Simulation summary

- TiAs in P-6m2, -2% biaxial strain in the (0001) plane: AM05 net spin moment 0.31 μB/atom
- monoclinic Ca₄H₆BrCl in C2/m, no. 12, +1.5% biaxial strain in the (010) plane, other dimensions held: r2SCAN total (electronic + ionic) dielectric constant 14.6
- cubic Sr₂GaNbO₆ in Fm-3m, no. 225: HSE06+BSE binding energy of the lowest zero-momentum exciton 0.824 eV, 589 nm refractive index with excitonic contributions included 2.218
- cubic CaPbF₆ in Fm-3m, no. 225: SCAN+rVV10 volume per atom 19.9 Å^3/atom
- K2ZnSnSeTe3 in Cm: MACE-MPA-0 (machine-learned potential) volume per atom 36.9 Å^3/atom
- NaLi2Zr3Rh3Sn3 in Imm2, at 6 GPa: PBEsol lowest Γ-point phonon frequency excluding acoustic modes (imaginary reported as negative) 103.9 1/cm
- cubic LiNbRhGa in F-43m, no. 216: PET-OMat-S (machine-learned potential) polycrystalline longitudinal sound velocity 5.593 km/s, transverse acoustic velocity v_T in polycrystalline form 3.067 km/s, Debye temperature (elastic) 417.6 K
- monoclinic SnSi₆C in Pm, no. 6: PBEsol formation energy per atom 0.22 eV/atom
- tetragonal ZnGa₂SnAs₄ in I-42m, no. 121: PET-MAD-S 1.6 (machine-learned potential) volume per atom 24.1 Å^3/atom
- orthorhombic ZnHg₃S₄ in Amm2, no. 38: LDA (remark: without LO-TO splitting) maximum zone-center phonon frequency (no LO-TO splitting) 322 1/cm
- orthorhombic Y₂InSn in Amm2, no. 38: PBEsol polycrystalline Poisson's ratio ν (Hill average) 0.266, polycrystalline longitudinal sound velocity 4.325 km/s, transverse acoustic velocity v_T in polycrystalline form 2.442 km/s, Debye temperature (elastic) 269.8 K
- Al3NPAs in Imm2, at 5 GPa: r2SCAN unit-cell parameter a 3.636 Å, b-axis length 3.639 Å, c-axis lattice parameter 14.82 Å, density 3.401 g/cm³, nearest-neighbor distance averaged over all atoms 2.151 Å, d_min(As–first shell) 2.349 Å
- cubic K₂PdH₆ in Fm-3m, no. 225: r2SCAN conduction-band effective mass 0.59 m_0
- monoclinic Pt₂S₃Se in Pm, no. 6: vdW-DF-cx volume per atom 18.5 Å^3/atom
- inverse perovskite Ti₃InN: PBEsol Voigt–Reuss–Hill shear modulus 33.14 GPa, modulus of elasticity (Hill average) 93.27 GPa, C11 193.1 GPa, C12 154.6 GPa, C44 47.73 GPa, polycrystalline Poisson's ratio ν (Hill average) 0.407
- monoclinic Cd₃HgTe₄ in Pm, no. 6: r2SCAN volume per atom 35.3 Å^3/atom
- trigonal KLiMgTe₂ in P3m1, no. 156: r2SCAN formation energy per atom -1.22 eV/atom
- GaAlAsSb in R3m, +4.5% shear strain between [11-20] and [0001]: PBEsol strain energy per atom 4.779 meV atom⁻¹, shear stress σ_s 1.325 GPa
- hexagonal YSH in P-6m2, no. 187: MN15 calculated band gap 3.99 eV
- rhombohedral Cd₃Zn₂S₄Se in R3m, no. 160, -1.5% uniaxial strain along [11-20]: HSE06 c-axis lattice parameter 50.45 Å, density 4.729 g/cm³, nearest-neighbor distance averaged over all atoms 2.447 Å, d_min(Zn–first shell) 2.339 Å, distance from zinc to the furthest atom in its first coordination sphere 2.446 Å, strain averaged over the two transverse directions 0.472 %
- rock-salt TaC in Fm-3m, +1.6% biaxial strain in the (110) plane, other dimensions held: PBEsol e-ph coupling constant 0.874, electron mean free path at room temperature 3.927 nm [expt.: unstrained TaC (Fm-3m): electron–phonon coupling constant 0.62]
- zinc-blende SiC, +1.5% shear strain between [110] and [001]: AK13 calculated band gap 2.11 eV [expt.: unstrained SiC (β, sphalerite, F-43m): band gap 2.3 eV (298 K)]
- orthorhombic Ti₃NiN in Cmcm, no. 63: PET-OMat-S (machine-learned potential) lowest Γ-point phonon frequency excluding acoustic modes (imaginary reported as negative) 127.0 1/cm
- tetragonal Cu₂Ni₂AsP in P4mm, no. 99: PBEsol lowest Γ-point phonon frequency excluding acoustic modes (imaginary reported as negative) 75.66 1/cm